Calculated properties

hexagonal ordered Si₀.₅Ge₀.₅ [No. 194] | DFT (LDA) (remark: doubtful: it includes the strain energy of another functional's geometry) | structural energy difference relative to the Cm form 272.2 meV per atom